First-principles data

Compound, Case, Theory, Remark, Result
GaAs (F-43m) with S on 3.7% of the As sites (8.1×10²⁰ cm⁻³), "periodic array of neutral dopants, at the undoped r2SCAN lattice, no spin-orbit coupling", LAK on r2SCAN geometries, not checked against measurements, shift on doping of the lowest level into which the conduction band edge splits -0.273 eV; spectral weight of the lowest level into which the conduction band edge splits 66 %; shift on doping of the second-lowest level into which the conduction band edge splits 0.201 eV; spectral weight of the second-lowest level into which the conduction band edge splits 33 %
sulfur-doped GaAs (F-43m) with a dopant concentration of 6.9×10²⁰ atoms/cm³ (3.12% of the arsenic replaced), "neutral dopants on a regular lattice, r2SCAN cell of the dopant-free crystal, SOC off", LAK on r2SCAN geometries, not checked against measurements, shift on doping of the lowest level into which the conduction band edge splits -0.200 eV; spectral weight of the lowest level into which the conduction band edge splits 73 %; shift on doping of the second-lowest level into which the conduction band edge splits 0.131 eV; spectral weight of the second-lowest level into which the conduction band edge splits 25 %
P63mc phase of ZnO incorporating 2.6×10²¹ Sn atoms per cm³ in place of 6.25% of its Zn atoms, "neutral dopants on a regular lattice, r2SCAN cell of the dopant-free crystal, SOC off", DFT (r2SCAN), not checked against measurements; the conduction band edge is ill-defined, shift on doping of the lowest level into which the conduction band edge splits -0.891 eV; spectral weight of the lowest level into which the conduction band edge splits 66 %; shift on doping of the second-lowest level into which the conduction band edge splits 1.371 eV; spectral weight of the second-lowest level into which the conduction band edge splits 27 %
2H-WS2 (P63/mmc) with 6.25% of the S atoms replaced by Br (2.3×10²¹ cm⁻³), "periodically doped bulk layered solid, neutral dopants, cell held at the pristine r2SCAN+rVV10 size and shape, no spin-orbit interaction", LAK on r2SCAN+rVV10 geometries, not checked against measurements, shift on doping of the lowest level into which the conduction band edge splits -0.455 eV; spectral weight of the lowest level into which the conduction band edge splits 25 %; shift on doping of the second-lowest level into which the conduction band edge splits -0.214 eV; spectral weight of the second-lowest level into which the conduction band edge splits 28 %; shift on doping of the third-lowest level into which the conduction band edge splits -0.103 eV; spectral weight of the third-lowest level into which the conduction band edge splits 30 %
"N-doped Ge (Fd-3m, 2.0×10²⁰ cm⁻³, 0.463 at.% substitutional N)", "periodically repeated neutral dopants, lattice constants fixed at the undoped r2SCAN values, no SOC, L-point conduction band edge", LAK on r2SCAN geometries, not checked against measurements, shift on doping of the lowest level into which the conduction band edge splits (minority spin) -0.492 eV; spectral weight of the lowest level into which the conduction band edge splits (minority spin) 10 %; shift on doping of the second-lowest level into which the conduction band edge splits (minority spin) -0.011 eV; spectral weight of the second-lowest level into which the conduction band edge splits (minority spin) 73 %; shift on doping of the third-lowest level into which the conduction band edge splits (minority spin) 0.217 eV; spectral weight of the third-lowest level into which the conduction band edge splits (minority spin) 14 %
Ge (Fd-3m) with As on 1.56% of the Ge sites (6.8×10²⁰ cm⁻³), "periodic array of neutral dopants, at the undoped r2SCAN lattice, no spin-orbit coupling, conduction band edge taken at L", DFT (r2SCAN), not checked against measurements, shift on doping of the lowest level into which the conduction band edge splits -0.347 eV; spectral weight of the lowest level into which the conduction band edge splits 14 %; shift on doping of the second-lowest level into which the conduction band edge splits -0.041 eV; spectral weight of the second-lowest level into which the conduction band edge splits 84 %
"W-doped InGaZnO4 (R3m, 11.1% of In sites substituted, 1.4×10²¹ cm⁻³)", "host crystal with unmixed Ga and Zn layers at its undoped r2SCAN lattice constants, regularly spaced neutral dopants on sites with mirror symmetry only, without spin-orbit effects", LAK on r2SCAN geometries, "not checked against measurements; dopant states pin the Fermi level, so the carrier count is an estimate", shift on doping of the lowest level into which the conduction band edge splits (majority spin) -0.003 eV; spectral weight of the lowest level into which the conduction band edge splits (majority spin) 89 %; shift on doping of the second-lowest level into which the conduction band edge splits (majority spin) 0.516 eV; spectral weight of the second-lowest level into which the conduction band edge splits (majority spin) 10 %
"Sn-doped Ge (Fd-3m, 6.8×10²⁰ cm⁻³, 1.56 at.% substitutional Sn)", "periodically repeated neutral dopants, lattice constants fixed at the undoped r2SCAN values, no SOC, L-point conduction band edge", DFT (r2SCAN), not checked against measurements, shift on doping of the lowest level into which the conduction band edge splits -0.003 eV; spectral weight of the lowest level into which the conduction band edge splits 74 %; shift on doping of the second-lowest level into which the conduction band edge splits 0.132 eV; spectral weight of the second-lowest level into which the conduction band edge splits 18 %